First-principles data

With DFT-r2SCAN, we obtain for hexagonal BaAl2O4 in P63 a bulk modulus of 92 GPa.

Calculations on Sc2SiTe in I41/amd with r2SCAN+rVV10 yield a bulk modulus of 73 GPa.

With r2SCAN+U, we obtain for MgNiGa2Cr2O8 in C2 a bulk modulus of 207 GPa.

Calculations on KZnP in P63/mmc with DFT-r2SCAN yield a bulk modulus of 42 GPa.

With DFT-r2SCAN, we obtain for Ca3Sn2O7 in Cmc21 a bulk modulus of 147 GPa.

With DFT-r2SCAN, we obtain for CuSe6Cl2 in P-1 a bulk modulus of 13 GPa.

With r2SCAN+rVV10, we obtain for ZrSnSe4 in P2/m a bulk modulus of 33 GPa.

With DFT-r2SCAN, we obtain for Ca16AgSi7O32 in Cm a bulk modulus of 95 GPa.

Calculations on CeIrSiN in P4/nmm with DFT-r2SCAN yield a bulk modulus of 162 GPa.

With DFT-r2SCAN, we obtain for TiCrAs2 in P-3m1 a bulk modulus of 107 GPa.

With r2SCAN+rVV10, we obtain for HgIn in R-3m a bulk modulus of 41 GPa.

Calculations on Y3NiAl3Ge2 in P-62m with DFT-r2SCAN yield a bulk modulus of 92 GPa.